First-principles data

## L12 Fe₃Ga [Pm3̄m], uniaxially strained by +1.5% along [111]
HSE06 results
net spin moment: 2.0 μB/atom

## Be₂HgSe₃TeZn [Cm], (001) plane strained biaxially by -1.6%
r²SCAN results
electron band mass: 0.16 m_e

## UAu2 [Cmcm]
PBEsol+SOC results
net spin moment: 0.7 μB/atom

## GeO₄Si [F4̄3m]
PBEsol results
volume per atom: 19 Å^3/atom